transition-state theory on rev-vdW-DF2 on r²SCAN+rVV10 geometries predicts that one HCl molecule in amorphous SiO2 (low density) (remark: not checked against measurements; the glass is a bond-switching model; may hold only below about 10^5 Pa; uncertain by an order of magnitude or more; a real film may be far more permeable; in some cells the top is approximate, as no saddle converged) has a base-10 logarithm of the dilute-gas permeability P in mol/(m s Pa) at 25 °C, median across 5 cells of -16.2.
transition-state theory on PBE0-D3(BJ) on r²SCAN+rVV10 geometries gives one Cl2 molecule in organosilicate glass (SiCOH) with CH3/Si = 2/3 (Si27C18O45H54 model) (remark: not checked against measurements; the glass is a bond-switching model; may hold only below about 10^5 Pa; for the intact gas, which may also react with the glass; uncertain by an order of magnitude or more; a real film may be far more permeable; in some cells a lower path may be missing, or the top is approximate, as no saddle converged, or what the saddle joins is unconfirmed) a base-10 logarithm of the dilute-gas permeability P in mol/(m s Pa) at 25 °C, median across 5 cells of -22.8.
transition-state theory on r²SCAN+rVV10 gives one CO molecule in amorphous SiOCN with 11% H (modelled as Si40O40N18C10H14) (at one cell's bottleneck, in a ring of 7 Si, 2 N and 5 O atoms, centred 1.76 Å from the nearest atom of the undisturbed glass, closest contact C to O 2.35 Å) (remark: not checked against measurements; the glass is a bond-switching model; for the intact gas, which may also react with the glass; uncertain by an order of magnitude or more; a real film may be far more permeable) a log₁₀ gas permeability in mol·m/(m²·s·Pa), that cell, dilute limit, 25 °C of -48.7, a log₁₀ gas permeability in mol·m/(m²·s·Pa), that cell, dilute limit, 200 °C of -36.6 and a log₁₀ gas permeability in mol·m/(m²·s·Pa), that cell, dilute limit, 400 °C of -30.4.